{"compound": "Y₅Ag", "space_group": "P4/mmm", "method": "PET-MAD-S 1.6 (machine-learned potential)", "C44 [GPa]": 28.07, "Poisson's ratio (Hill)": 0.293, "longitudinal acoustic velocity (polycrystalline average) [km/s]": 3.707, "vt (polycrystal) [km/s]": 2.007, "Debye temperature from elastic constants [K]": 214.2}
{"compound": "Ni", "experimental value": "C44 = 118.5 GPa (298 K), ordered moment = 0.6 μB (fcc, for Ni, 0 K, neutron diffraction), Poisson's ratio = 0.31 (fcc), longitudinal speed of sound = 5.6 km/s (approximate), transverse speed of sound = 3 km/s (approximate), Debye temperature = 375 K (coarse-grained)", "method": "r2SCAN", "C44 [GPa]": 142.2, "maximum atom-resolved spin moment [Bohr magnetons]": 0.750, "Poisson's ratio (Hill)": 0.290, "longitudinal acoustic velocity (polycrystalline average) [km/s]": 6.235, "vt (polycrystal) [km/s]": 3.388, "Debye temperature from elastic constants [K]": 513.3}
{"compound": "RuRhPt₂Al₄", "space_group": "P4mm", "method": "PET-MAD-S 1.6 (machine-learned potential)", "C44 [GPa]": 106.0, "Poisson's ratio (Hill)": 0.319}
{"compound": "TaPtNiCu", "space_group": "I4̄m2", "method": "EAM (force field)", "C44 [GPa]": 85.46, "Poisson's ratio (Hill)": 0.384, "longitudinal acoustic velocity (polycrystalline average) [km/s]": 4.126, "vt (polycrystal) [km/s]": 1.790, "Debye temperature from elastic constants [K]": 254.1}
{"compound": "ordered Cd₀.₈Zn₀.₂Se₀.₂Te₀.₈", "space_group": "R3m", "method": "SevenNet-0 (machine-learned potential)", "C44 [GPa]": 9.54, "Poisson's ratio (Hill)": 0.369, "longitudinal acoustic velocity (polycrystalline average) [km/s]": 3.011, "vt (polycrystal) [km/s]": 1.373, "Debye temperature from elastic constants [K]": 142.6}
{"compound": "HfTaFe₄", "space_group": "F4̄3m", "method": "HISS", "C44 [GPa]": 75.55, "maximum atom-resolved spin moment [Bohr magnetons]": 3.111, "Poisson's ratio (Hill)": 0.274}
{"compound": "ordered ScIn₀.₅Ga₀.₅O₃", "space_group": "R3̄", "method": "MACE-MPA-0+D3(BJ) (machine-learned potential)", "C44 [GPa]": 53.99, "Γ-point frequency of the computational cell's topmost phonon branch [cm^-1]": 617.7, "ScInO₃–ScGaO₃ mixing energy (R3̄ endmembers as reference) [meV atom⁻¹]": 9.461, "Poisson's ratio (Hill)": 0.293, "longitudinal acoustic velocity (polycrystalline average) [km/s]": 6.728, "vt (polycrystal) [km/s]": 3.640}
{"compound": "Li₂MgCoN₂", "space_group": "R3m", "method": "r2SCAN", "remark": "not the ground state", "C44 [GPa]": 97.94, "maximum atom-resolved spin moment [Bohr magnetons]": 2.388, "Poisson's ratio (Hill)": 0.214, "longitudinal acoustic velocity (polycrystalline average) [km/s]": 8.047, "vt (polycrystal) [km/s]": 4.854, "Debye temperature from elastic constants [K]": 748.7}
{"compound": "Co₂Ni₃", "space_group": "I4/mmm", "method": "EAM (force field)", "C44 [GPa]": 107.4, "Poisson's ratio (Hill)": 0.292, "longitudinal acoustic velocity (polycrystalline average) [km/s]": 6.114, "vt (polycrystal) [km/s]": 3.314, "Debye temperature from elastic constants [K]": 483.4}
{"compound": "SrNi₂F₆", "space_group": "P3̄1m", "method": "SevenNet-0 (machine-learned potential)", "C44 [GPa]": 32.45, "Poisson's ratio (Hill)": 0.343, "longitudinal acoustic velocity (polycrystalline average) [km/s]": 5.059, "vt (polycrystal) [km/s]": 2.476, "Debye temperature from elastic constants [K]": 341.1}
{"compound": "ScAgSe2", "space_group": "P-3m1", "method": "PBEsol", "C44 [GPa]": 19.20, "Poisson's ratio (Hill)": 0.350, "longitudinal acoustic velocity (polycrystalline average) [km/s]": 4.203, "vt (polycrystal) [km/s]": 2.019, "Debye temperature from elastic constants [K]": 245.8}
{"compound": "MnFeCoNi", "space_group": "P3m1", "experimental value": "MnFeCoNi (Fm-3m): Poisson's ratio = 0.22 (polycrystal)", "method": "MEAM (force field)", "C44 [GPa]": 53.05, "Poisson's ratio (Hill)": 0.342, "longitudinal acoustic velocity (polycrystalline average) [km/s]": 5.686, "vt (polycrystal) [km/s]": 2.788, "Debye temperature from elastic constants [K]": 412.5}
{"compound": "ordered CdSn₀.₅Si₀.₅As₂", "space_group": "I4̄", "method": "PBEsol", "C44 [GPa]": 37.83, "Poisson's ratio (Hill)": 0.302, "longitudinal acoustic velocity (polycrystalline average) [km/s]": 4.259, "vt (polycrystal) [km/s]": 2.266, "Debye temperature from elastic constants [K]": 255.4}
{"compound": "ScAuZn", "space_group": "P6̄2m", "method": "PET-MAD-S 1.6 (machine-learned potential)", "C44 [GPa]": 55.14, "Γ-point frequency of the computational cell's topmost phonon branch [cm^-1]": 232.5, "Poisson's ratio (Hill)": 0.320, "longitudinal acoustic velocity (polycrystalline average) [km/s]": 4.050, "vt (polycrystal) [km/s]": 2.083, "Debye temperature from elastic constants [K]": 265.1}
{"compound": "ordered KHgAs₀.₅Sb₀.₅", "space_group": "P3m1", "method": "PBEsol", "C44 [GPa]": 10.31, "Poisson's ratio (Hill)": 0.238, "longitudinal acoustic velocity (polycrystalline average) [km/s]": 2.808, "vt (polycrystal) [km/s]": 1.645, "Debye temperature from elastic constants [K]": 171.7}
{"compound": "Mn₂ZrGe₂", "space_group": "I4/mmm", "method": "PET-OMat-S (machine-learned potential)", "C44 [GPa]": 68.49, "Poisson's ratio (Hill)": 0.320}
{"compound": "MgCdHg2S4", "space_group": "I-42m", "method": "PET-OMAD-S (machine-learned potential)", "C44 [GPa]": 24.75, "Poisson's ratio (Hill)": 0.370, "longitudinal acoustic velocity (polycrystalline average) [km/s]": 3.763, "vt (polycrystal) [km/s]": 1.707, "Debye temperature from elastic constants [K]": 197.6}
{"compound": "K2AsOF5", "space_group": "I4mm", "method": "PBEsol", "C44 [GPa]": 9.23, "Γ-point frequency of the computational cell's topmost phonon branch [cm^-1]": 851.5, "Poisson's ratio (Hill)": 0.302, "longitudinal acoustic velocity (polycrystalline average) [km/s]": 3.223, "vt (polycrystal) [km/s]": 1.717, "Debye temperature from elastic constants [K]": 228.6}
{"compound": "Zr₄PtCu", "space_group": "I422", "method": "EAM (force field)", "C44 [GPa]": 42.75, "Poisson's ratio (Hill)": 0.417, "longitudinal acoustic velocity (polycrystalline average) [km/s]": 4.090, "vt (polycrystal) [km/s]": 1.541, "Debye temperature from elastic constants [K]": 193.1}
{"compound": "FeCo₄Ni₂", "space_group": "R3m", "method": "MEAM (force field)", "C44 [GPa]": 89.02, "Poisson's ratio (Hill)": 0.319, "longitudinal acoustic velocity (polycrystalline average) [km/s]": 6.268, "vt (polycrystal) [km/s]": 3.234, "Debye temperature from elastic constants [K]": 482.5}
{"compound": "YSc₄Ir₅", "space_group": "P4/mmm", "method": "SevenNet-l3i5 (machine-learned potential)", "C44 [GPa]": 59.07, "Poisson's ratio (Hill)": 0.401, "longitudinal acoustic velocity (polycrystalline average) [km/s]": 4.139, "vt (polycrystal) [km/s]": 1.685, "Debye temperature from elastic constants [K]": 218.4}
{"compound": "Sc₃PdCu₂Zn₃", "space_group": "P6̄2m", "method": "SevenNet-0 (machine-learned potential)", "C44 [GPa]": 28.72, "Γ-point frequency of the computational cell's topmost phonon branch [cm^-1]": 185.9, "Poisson's ratio (Hill)": 0.396, "longitudinal acoustic velocity (polycrystalline average) [km/s]": 4.489, "vt (polycrystal) [km/s]": 1.863, "Debye temperature from elastic constants [K]": 244.9}
{"compound": "Pb₄CdTe₅", "space_group": "C2/m", "method": "MACE-MPA-0 (machine-learned potential)", "C44 [GPa]": 19.43, "Poisson's ratio (Hill)": 0.331, "longitudinal acoustic velocity (polycrystalline average) [km/s]": 2.781, "vt (polycrystal) [km/s]": 1.397, "Debye temperature from elastic constants [K]": 144.0}
{"compound": "SrAu₂AgZn₂", "space_group": "P3̄m1", "method": "SevenNet-l3i5 (machine-learned potential)", "C44 [GPa]": 8.19, "Poisson's ratio (Hill)": 0.415, "longitudinal acoustic velocity (polycrystalline average) [km/s]": 2.775, "vt (polycrystal) [km/s]": 1.058, "Debye temperature from elastic constants [K]": 128.8}
{"compound": "Ta6Ni7", "space_group": "R-3m", "method": "EAM (force field)", "C44 [GPa]": 34.93, "Poisson's ratio (Hill)": 0.356, "longitudinal acoustic velocity (polycrystalline average) [km/s]": 4.070, "vt (polycrystal) [km/s]": 1.926, "Debye temperature from elastic constants [K]": 270.0}
{"compound": "Pd₃Ni₃GeSi₂", "space_group": "P6̄2m", "method": "PET-OMat-S (machine-learned potential)", "C44 [GPa]": 83.68, "Poisson's ratio (Hill)": 0.361, "longitudinal acoustic velocity (polycrystalline average) [km/s]": 5.265, "vt (polycrystal) [km/s]": 2.455, "Debye temperature from elastic constants [K]": 349.3}
{"compound": "Cs₂OsCl₅Br", "space_group": "I4mm", "method": "SevenNet-l3i5 (machine-learned potential)", "C44 [GPa]": 4.49, "Poisson's ratio (Hill)": 0.319, "longitudinal acoustic velocity (polycrystalline average) [km/s]": 1.865, "vt (polycrystal) [km/s]": 0.962, "Debye temperature from elastic constants [K]": 99.09}
{"compound": "Ta₃Nb₄C₃N₄", "space_group": "P3m1", "method": "PET-OMat-S (machine-learned potential)", "C44 [GPa]": 157.8, "Poisson's ratio (Hill)": 0.246}
{"compound": "LaBiPbSnO₆", "space_group": "R3", "method": "MACE-MPA-0 (machine-learned potential)", "C44 [GPa]": 29.57, "Γ-point frequency of the computational cell's topmost phonon branch [cm^-1]": 512.0, "Poisson's ratio (Hill)": 0.372, "longitudinal acoustic velocity (polycrystalline average) [km/s]": 3.915, "vt (polycrystal) [km/s]": 1.769, "Debye temperature from elastic constants [K]": 233.5}
{"compound": "V₄W₃Mn", "space_group": "P4/mmm", "method": "PET-OMat-S (machine-learned potential)", "C44 [GPa]": 57.29, "Poisson's ratio (Hill)": 0.360, "longitudinal acoustic velocity (polycrystalline average) [km/s]": 5.227, "vt (polycrystal) [km/s]": 2.445, "Debye temperature from elastic constants [K]": 339.8}
{"compound": "Sr4RuO6", "space_group": "R-3c", "method": "SevenNet-l3i5 (machine-learned potential)", "C44 [GPa]": 42.68, "Γ-point frequency of the computational cell's topmost phonon branch [cm^-1]": 541.0, "Poisson's ratio (Hill)": 0.301, "longitudinal acoustic velocity (polycrystalline average) [km/s]": 5.231, "vt (polycrystal) [km/s]": 2.792, "Debye temperature from elastic constants [K]": 374.8}
{"compound": "Co₂NiCu", "space_group": "I4̄m2", "method": "EAM (force field)", "C44 [GPa]": 105.7, "Poisson's ratio (Hill)": 0.319, "longitudinal acoustic velocity (polycrystalline average) [km/s]": 5.391, "vt (polycrystal) [km/s]": 2.780, "Debye temperature from elastic constants [K]": 413.9}